DFT results

compound & space group & method & cell volume per atom [Å³/atom] \\
\hline
trigonal ordered InP$_{0.25}$Sb$_{0.75}$ & P3m1 & HSE & 32.6 \\